Computed values

We ran HISS on Ga at the Pb position in PbCdKCs (Ama2) (site fraction 1/8) and found that its net spin magnetisation per cell is 1 μB and its maximum local spin moment is 0.165 μB.
We ran hybrid DFT (HSE06) on Ir at the Hf position in HfCo₂Si₂ (I4/mmm) (site fraction 1/5) and found that its mean density of states in a window of roughly ±0.4 eV centred on E_F is 0.321 states/eV per atom.
When the (010) surface of U2CrN3 (Immm) (3.7 Å film) is calculated with DFT (PBEsol) (remark: doubtful), the maximum local spin moment is 2.481 μB.
We ran r2SCAN+rVV10 on N at the O position (site 1 of 4) in ZnCuP₂O₇ (C2) (site fraction 1/28) (remark: doubtful: it includes the strain energy of another functional's geometry) and found that its ΔE_sub is 4.43 eV.
When the (10-10) face of AlCu₂Ca (R-3m) (12.1 Å thick film) is calculated with hybrid DFT (HSE06), the computed bandgap energy is 0.00 eV.
When the (110) face of GaCaI₃ (C2/m) (19.4 Å thick film) is calculated with LAK (remark: doubtful: it includes the strain energy of another functional's geometry), the specific surface energy is 0.20 J m-2.
We ran DFT (PBEsol) on a neutral vacancy on the Al sublattice in AlTi₂ (I4/mmm) (27-atom supercell, Ti-rich conditions) and found that its E_form is 1.18 eV.
We ran hybrid DFT (HSE06) on Mg at the Bi position in BiCu₂LaO₂Te₂ (P4mm) (site fraction 1/4) and found that its computed widest gap in the density of states around E_F is 0.927 eV and its computed energy separation between the highest filled and lowest empty states is 0.000 eV.
When the (11-20) face of Bi₂CuCs₅ (R-3m) (12.9 Å thick film) is calculated with DFT (r2SCAN), the specific surface energy is 0.22 J m-2.
We ran HISS+SOC on the (11-20) face of ZnZr₂N (R-3m) (9.8 Å thick film) and found that its mean density of states in a window of roughly ±0.2 eV centred on E_F is 0.372 states/eV per atom.
We ran DFT (PBEsol) on In at the Sn position in SnAg₅Mg₆ (Immm) (site fraction 1/4) (remark: doubtful) and found that its mean density of states in a window of roughly ±0.4 eV centred on E_F is 0.270 states/eV per atom.
We ran hybrid DFT (HSE06) on Cd3Zn2S3Se2 (Imm2) and found that its cell volume per atom is 24.4 Å³ per atom.
We ran HISS on the (110) face of Zn₂Ca₃Sr (P4mm) (5.3 Å thick film) (remark: doubtful: it includes the strain energy of another functional's geometry) and found that its specific surface energy is 0.50 J m-2.
When Ti4AuIn3 (P4/mmm) is calculated with DFT (PBEsol), the mean density of states in a window of roughly ±0.4 eV centred on E_F is 0.943 states/eV per atom.
When the (110) surface of YMnAu4 (P4/mmm) (5.0 Å film) is calculated with DFT (r2SCAN), the average nearest-neighbour interatomic distance is 2.841 Å, the film thickness (nucleus to nucleus) is 2.704 Å and the minimum atomic pair distance r_min is 2.745 Å.
When a thin film exposing the (10-11) face of Rh₂Cr₂C (thickness ≈ 9 Å, indices referred to the ordered cell, Fe substituted for the outermost Cr) is calculated with DFT (PBEsol), the net magnetic moment μ is 0.25 μB per atom.
When the (11-20) surface of B5PAs3Sb (R3m) (6.8 Å film) is calculated with DFT (LDA), the computed lowest direct bandgap is 0.723 eV.
We ran DFT (r2SCAN) on a neutral Y vacancy (next to 3 Bi and 3 P) in Y3PBi2 (P-3m1) (24-atom cell) and found that its mean radial displacement of the defect's first coordination shell (positive outward) is 0.002 Å and its largest atomic shift in the host crystal is 0.148 Å.
We ran DFT (r2SCAN) on the (001) face of In₃Ag₂Au₅ (C2/c) (7.7 Å thick film) and found that its computed bandgap energy is 0.00 eV.
When Cu at the Ag position in InAgBa₄ (P4/mmm) (site fraction 1/4) is calculated with PET-OMAD-S (machine-learned potential), the ΔE_sub is 0.64 eV.
We ran HISS on the (100) face of AuMnO₃ (P2₁/m) (8.9 Å thick film) (remark: not the ground state; doubtful: it includes the strain energy of another functional's geometry) and found that its specific surface energy is 1.63 J m-2.
When a two-dimensional structure of PtSe₂Br₂ is calculated with DFT (r2SCAN), the ionisation energy is 6.28 eV.
As measured, CuI (F-43m) has an ionisation energy of 5.2 eV. When a two-dimensional structure of β-copper(I) iodide (P-3m1) (2-layer) is calculated with r2SCAN+D3(BJ), the ionisation energy is 4.90 eV.
When the (001) face of Ge₂Si₃ (C2/c) (slab thickness 12.4 Å, H-passivated) is calculated with DFT (PBEsol), the ionisation energy is 4.68 eV.